When a Zn atom (bonded to 4 O at 1.92 to 2.05 Å) in amorphous indium zinc oxide with an atomic In:Zn ratio of 5:1 (pristine, quenched model 1) is calculated with LAK on r²SCAN geometries (remark: such values missed their lab check; a learned potential made the glass), the C_Q(⁶⁷Zn) is 20.2 MHz. We ran optB88-vdW//rev-vdW-DF2 on AlF3 adsorbed on Al/Ni-terminated NiAl(110) (remark: the same calculation in rev-vdW-DF2 missed its lab check) and found that its energy of adsorption (negative = exothermic) is -1.95 eV and its formation energy with Al(s), HF(g) and H2(g) as reference states is -6.02 eV. When the Va_O defect in sinoite (disilicon dinitride oxide) (charge +1, spin 1/2, about Cs symmetry, nucleus: N with 3 Si at 1.70 to 1.75 Å, 1.7 Å from the atom with the most spin, mean of 2 alike) is calculated with r²SCAN on HSE06 geometries (remark: this charge is never the stable one; in a test radical the isotropic part was over 25% off the all-electron value), the isotropic part of the nitrogen-14 hyperfine tensor is 18.3 MHz and the ¹⁴N anisotropic hyperfine constant b (A∥ = a + 2b) is 2.75 MHz. We ran r2SCAN on an O atom (bonded to 3 In and 1 Zn; 3.46 Å from the defect) at interstitial H (charge -1; as H on metal; nearest metals Ga at 1.6 Å, Ga at 2.1 Å, Ga at 3.1 Å, In at 3.2 Å and In at 3.2 Å) in amorphous In-Ga-Zn oxide (In:Ga:Zn = 3:1:1) (remark: not checked against measurements; a learned potential made the glass; usually not the lowest form at this charge; without the cell's charged background, about 0.2 eV higher per unit of positive charge; with the core hole its sign may differ) and found that its O 1s binding energy shift without final-state effects, relative to the O average in the defect-free film is -0.09 eV and its ΔE_B(O 1s, initial state) with respect to the same site in the defect-free cell is -0.06 eV. We ran optB88-vdW//rev-vdW-DF2 on the ligand-elimination step Ru(CH2CHCH2)* + H* → Ru* + CH3CHCH2* on Ru(0001) (remark: the same calculation in rev-vdW-DF2 missed its lab check; the saddle is only one stage's, and another may be higher; DFT didn't follow the whole path) and found that its E_act vs. separately adsorbed reactants is 1.15 eV. We ran ωB97M-V//ωB97X-D3(BJ) on the gas-phase dissociative electron attachment e⁻ + GeMe3(iPr) → GeMe3⁻ + iPr (remark: not checked against measurements) and found that its thermochemical threshold E_th(0 K) is 1.92 eV. We ran ωB97X-D3(BJ) on gaseous MoOCl(OtBu) (name: (tert-butoxo)chlorooxomolybdenum) and found that its Mo partial atomic charge (Hirshfeld) is 0.73 e, its partial charge (Hirshfeld) of the lone O on central Mo is -0.35 e, its Cl partial atomic charge (Hirshfeld) is -0.27 e, its sum of Hirshfeld atomic charges over the tert-butoxido ligand is -0.11 e, its Hirshfeld ρ_s(Mo) is 1.81 and its Hirshfeld spin density on the terminal O of the central Mo atom is -0.02. When the gas-phase dissociative ionization e⁻ + SiH3Me → SiH2Me⁺ + H + 2 e⁻ is calculated with B2GP-PLYP-D3(BJ)//ωB97X-D3(BJ) (remark: not checked against measurements), the thermochemical threshold E_th(0 K) is 11.13 eV. When a Cl atom (bonded to Hf; one of 2 alike) of intact adsorbed HfCl4 on ZrO2(-111) (monoclinic, hydroxylated, bridging OH at 4.5 nm⁻²) (adsorbate coverage of 0.75 per nm²) is calculated with PBEsol ΔSCF on r²SCAN+rVV10 geometries (remark: its lab check passed, but had no case like this; a bond of the surface opens), the BE(Cl 2p3/2) relative to E_vac of the surface prior to adsorption (single-line experimental calibration) is 203.09 eV. We ran rev-vdW-DF2 on Pd in place of one Mo atom 5.0 Å below the Si-terminated tetragonal MoSi2(112) surface (remark: this method missed its lab check on pure metals) and found that its energy to replace one molybdenum atom with palladium using the elemental solids as reservoirs is 1.63 eV. We ran ωB97M-V//r²SCAN+rVV10 on the reaction HfCp2Cl2 → Hf(C5H5)2Cl* + Cl* (HfCp2Cl2 = dichlorobis(cyclopentadienyl)hafnium) on a-TiO2 (4.1 OH/nm²) (in-plane cell area 1.46 nm²) (remark: r2SCAN+rVV10 missed its lab check on barriers; one patch of a glass that a learned potential made) and found that its ΔE‡ (from the adsorbed state) is 0.12 eV and its apparent activation energy relative to the separated reactants is -1.40 eV. We ran TASK on oxygen vacancy (V_O) in the vicinity of the Si4O5N2/Si(001) interface (interface 2, depth 3.4 Å into a-Si4O5N2, 2 silicon neighbors) (remark: one site in one model; shallow levels aren't counted) and found that its equilibrium charge state for any Fermi level position in the Si gap is 0.00 e. We ran r2SCAN on an O atom (bonded to 2 In, 1 Ga and 1 Zn; 3.95 Å from the defect) at interstitial H (charge -1; as a hydroxyl; nearest metals In at 2.6 Å, In at 2.6 Å, In at 2.7 Å, Ga at 2.8 Å and In at 2.8 Å) in amorphous InGaZnO_x (In/Ga/Zn molar ratio 2/2/1) (remark: not checked against measurements; a learned potential made the glass; it may ionize in a larger cell; metals trap two of the electrons, and in HSE06 such forms are almost never as stable as charge +1; without the cell's charged background, about 0.2 eV higher per unit of positive charge; with the core hole its sign may differ) and found that its O 1s binding energy shift without final-state effects, relative to the O average in the defect-free film is 0.35 eV and its ΔE_B(O 1s, initial state) with respect to the same site in the defect-free cell is 0.03 eV. When gaseous Zr(OtBu)4 (name: tetrakis(tert-butoxo)zirconium) is calculated with binary-encounter-Bethe (BEB) theory on Hartree-Fock orbitals with an ωB97M-V threshold (remark: not checked against measurements; Hartree-Fock's electronic state may differ from DFT's), the total electron impact ionisation cross-section at 70 eV is 51.2 Å², the total electron impact ionisation cross-section at 100 eV is 50.7 Å², the total electron impact ionisation cross-section at 200 eV is 41.1 Å², the total electron impact ionisation cross-section at 500 eV is 24.5 Å² and the total electron impact ionisation cross-section at 1000 eV is 14.9 Å². We ran ωB97M-V//ωB97X-D3(BJ) on the gas-phase ion-pair formation e⁻ + TiF3(NMe2) → TiF2(NMe2)⁺ + F⁻ + e⁻ (remark: not checked against measurements) and found that its thermochemical threshold E_th(0 K) is 9.97 eV. When gaseous TiH3Cl (name: chlorotrihydridotitanium) is calculated with ωB97X-D3(BJ), the Ti partial atomic charge (Hirshfeld) is 0.52 e, the Hirshfeld net atomic charge on each hydrogen is -0.13 e and the Cl partial atomic charge (Hirshfeld) is -0.13 e. When P adatom on a freestanding 2H-MoTe2 monolayer is calculated with r²SCAN+rVV10 + spin-orbit coupling (remark: such values missed their lab check), the (2+/+) defect level above the top of the valence band is -0.54 eV, the (2+/+) defect level below the bottom of the conduction band is 1.57 eV, the vacuum-referenced (+2/+1) charge transition level is -5.48 eV, the (+/0) defect level above the top of the valence band is -0.11 eV, the (+/0) defect level below the bottom of the conduction band is 1.15 eV and the vacuum-referenced (+1/0) charge transition level is -5.06 eV. We ran r²SCAN+rVV10 on monoclinic P21/c HfO2 doped with 6.25% Si on the cation sites (polar-phase (001) in-plane lattice, ε_∥ = -2%, this phase in its lowest-energy epitaxial orientation, single quasirandom Hf30Si2O64 supercell) (remark: not checked against measurements) and found that its short lattice constant of the pseudocubic cell is 4.888 Å, its pseudocubic lattice parameter b_pc, with a_pc ≤ b_pc ≤ c_pc is 5.165 Å and its longest pseudocubic lattice constant is 5.312 Å. When Ti at the Σ19 (116) symmetric tilt grain boundary about [1-10] in bcc Mo (solute coverage of one atom per 0.61 nm²) is calculated with RPBE (remark: only its sign in r2SCAN was checked against measurements), the ΔW_sep per solute atom (Rice-Wang), solute at the most stable site of either fracture surface, negative for embrittlement is -0.07 eV. We ran LAK on r²SCAN geometries on an H atom (neighbours Ga at 1.65 Å (which has 3 O), Zn at 1.75 Å (3 O); nearest O at 2.69 and 2.75 Å; H at 2.27 Å) at an O vacancy holding two H (charge +1; as two H on metals; the missing O was bonded to 2 In, 1 Ga and 1 Zn; nearest metals Ga at 1.7 Å, Zn at 2.0 Å, In at 2.6 Å, In at 2.9 Å and Ga at 3.1 Å) in underdense amorphous InGaZnO4 of density 5.53 g/cm³ (remark: a learned potential made the glass; the structure isn't a minimum in HSE06; this form is never the stable one in HSE06) and found that its one-third of the trace of the ¹H hyperfine tensor is 38.4 MHz, its principal ¹H hyperfine coupling constant of least magnitude is 33.9 MHz, its middle eigenvalue of the ¹H hyperfine matrix (ordered by magnitude) is 35.0 MHz and its principal hyperfine parameter A_ii of ¹H (largest in magnitude) is 46.3 MHz. When CH2C(O)CH2O* + O* → CH2C(O)CHO* + OH* on Cu(111) is calculated with harmonic transition-state theory on RPBE//rev-vdW-DF2, the base-10 logarithm of the per-site forward rate constant in s⁻¹ at 200 °C and unit coverages is 3.3, the base-10 logarithm of the per-site forward rate constant in s⁻¹ at 300 °C and unit coverages is 5.0, the base-10 logarithm of the per-site forward rate constant in s⁻¹ at 400 °C and unit coverages is 6.2 and the log10 k_b (s⁻¹ per site, unit coverages) at 300 °C is -1.1. We ran binary-encounter-Bethe (BEB) theory on Hartree-Fock orbitals with an ωB97M-V threshold on gaseous TaO2Cl (name: chlorodioxotantalum) (remark: not checked against measurements; Hartree-Fock's electronic state may differ from DFT's) and found that its total electron impact ionisation cross-section at 12 eV is 0.0855 Å², its total electron impact ionisation cross-section at 15 eV is 0.745 Å², its total electron impact ionisation cross-section at 20 eV is 2.95 Å², its total electron impact ionisation cross-section at 30 eV is 5.96 Å², its total electron impact ionisation cross-section at 50 eV is 8.63 Å² and its total electron impact ionisation cross-section at 70 eV is 9.44 Å². When an O atom (bonded to 1 In and 3 Zn; 3.04 Å from the defect) at an O vacancy holding two H (charge +2; as one H on metal and a hydroxyl; the missing O was bonded to 2 In and 2 Zn; nearest metals Zn at 1.8 Å, In at 2.1 Å, In at 2.4 Å, Zn at 3.0 Å and Ga at 3.4 Å) in amorphous InGaZnO_x (In/Ga/Zn molar ratio 1/1/2) is calculated with LAK on r²SCAN geometries (remark: such values missed their lab check; a learned potential made the glass; the sign means little, as η is near 1), the C_Q (e²qQ/h) of ¹⁷O is 1.26 MHz. When a bilayer of α-In2Se3-type Ga2S3 (fourfold side down) midway between AbBcA BcCaB and AbBcA CaAbC stacking (stacking notation starts at the bottom, capitals mark anions) is calculated with HSE06-D3(BJ) on r²SCAN+rVV10 geometries (remark: not checked against measurements), the electrostatic potential step Δφ across the slab (vacuum above minus below) is -3309.5 mV.